Calculated properties

monoclinic TiVPtSe6 in No. 8 by r²SCAN+D3(BJ) -> net magnetic moment 0.1 μB/atom
tetragonal MnCoZn2 in No. 139 by DFT-LDA -> net magnetic moment 1.0 μB/atom
tetragonal MgCoC4N4Se4 in No. 82 by HISS -> net magnetic moment 0.2 μB/atom
tetragonal Mn2ZnGa in No. 139 by r2SCAN meta-GGA -> net magnetic moment 0.0 μB/atom
monoclinic SrCaRh2O6 in No. 12 by DFT (PBEsol) -> net magnetic moment 0.1 μB/atom
HfTiMoCo in P4mm by r2SCAN meta-GGA (remark: doubtful) -> net magnetic moment 0.1 μB/atom
orthorhombic Co2Ir3Al4 in No. 47, FM configuration by AM05 -> net magnetic moment 0.4 μB/atom
FeCo3N in Pm-3m, -1.2% uniaxial strain along [110] by DFT-LDA -> net magnetic moment 1.4 μB/atom